Computed values

cubic ordered Mg₀.₂₅Zn₀.₇₅Se (P4̄3m, No. 215), iridium replacing zinc, atomically ordered alloy | HSE | nearest-neighbour Ir–Se distance, charge state +2: 2.38 Å | off-center distance of the Ir dopant, charge state +2: 0.02 Å | nearest-neighbour Ir–Se distance, charge state +1: 2.43 Å | off-center distance of the Ir dopant, charge state +1: 0.02 Å | nearest-neighbour Ir–Se distance, charge state 0: 2.47 Å | off-center distance of the Ir dopant, charge state 0: 0.00 Å